With r²SCAN, we obtain for Zn diffusion along the coincidence interface of Cu(111) with Ti(0001) (4:3 surface cells in registry, relative rotation 30°, titanium strained by -0.6% and -0.6%) (remark: this method missed its lab check; an idealized interface) a segregation energy referenced to the solute's lowest-energy site in bulk Cu (negative values favor segregation) of -0.01 eV.

Calculations on a C atom (in CH3Ga; bonded to 3 H and Ga) of the adsorbed product of the step O-H* + O-GaMe2* → (O)2GaMe* + CH4 (earlier: GaMe3 binds at O-H and loses Me as CH4) on hydroxylated α-Al2O3(0001), with 15.3 bridging OH per nm² (coverage 0.73 per nm²) with PBEsol ΔSCF on r2SCAN+rVV10 geometries (remark: its lab check passed, but had no case like this; the product may have lower forms) yield a C 1s core-level binding energy (CLBE, from the surface's pre-adsorption vacuum level, aligned to one measured peak) of 288.56 eV.